wurtzite AlN (space group P63mc), interstitial O, charge +1, 1 unpaired electron
functional: HSE06
dNN(O–N): 1.36 angstrom
O–N stretching force constant for the nearest N atom: 36.3 eV/Å²
dNN(O–Al): 1.83 angstrom
O–Al stretching force constant for the nearest Al atom: 8.8 eV/Å²
separation of oxygen from its 2nd nearest neighbouring aluminum atom: 1.83 angstrom
radial O–Al force constant kr (2nd closest neighbouring Al atom): 8.2 eV/Å²